Calculated properties

GeMg6Sb (space group P4/nmm, no. 129), pair: Ge Sb
functional: PET-MAD, in a cluster expansion on structures that the potential relaxed and DFT didn't
order–disorder T_c (MLIP cluster expansion): 1360 K
antisite fraction at 1000 K from an MLIP-based cluster expansion: 13.1 %
ordering energy from an MLIP-based cluster expansion: 21 meV per atom

Al4CoMg (space group Pmma, no. 51), pair: Al Mg
functional: PET-OMATPES, in a cluster expansion on structures that the potential relaxed and DFT didn't
order–disorder T_c (MLIP cluster expansion): 3790 K
antisite fraction at 1000 K from an MLIP-based cluster expansion: 0.3 %
ordering energy from an MLIP-based cluster expansion: 137 meV per atom